First-principles data

We ran r2SCAN+U on NiMnO3H in Cmc21 and found that its dNN(O–H) is 1.00 Å, its dNN(Mn–O) is 1.91 Å and its dNN(Ni–O) is 2.03 Å.
We ran r2SCAN on Ga2ZnNb in P4/mmm and found that its dNN(Nb–Ga) is 2.77 Å and its dNN(Zn–Ga) is 2.77 Å.
When Mn7Sn(PO4)12 in P1 is calculated with r2SCAN+U, the dNN(P–O) is 1.52 Å, the dNN(Mn–O) is 1.84 Å and the dNN(Sn–O) is 2.01 Å.
When AgPtMg4La2 in Amm2 is calculated with r2SCAN, the dNN(Mg–Pt) is 2.79 Å, the dNN(Mg–Ag) is 2.87 Å, the dNN(La–Pt) is 2.98 Å and the dNN(La–Ag) is 3.02 Å.
We ran r2SCAN on In4CuCoSc2 in Amm2 and found that its dNN(Co–In) is 2.62 Å, its dNN(Cu–In) is 2.64 Å, its dNN(Sc–Co) is 2.79 Å and its dNN(Sc–Cu) is 2.87 Å.
When Al3NiHf2 in R-3m is calculated with r2SCAN, the dNN(Ni–Al) is 2.55 Å and the dNN(Hf–Al) is 2.96 Å.
When Sr3Fe2TiO9 in P4/mmm is calculated with r2SCAN+U, the dNN(Fe–O) is 1.92 Å, the dNN(Ti–O) is 1.94 Å and the dNN(Sr–O) is 2.72 Å.
We ran r2SCAN on Pt2Ca3Ge3 in Cmcm and found that its dNN(Pt–Ge) is 2.51 Å, its dNN(Ca–Ge) is 3.04 Å and its dNN(Ca–Pt) is 3.07 Å.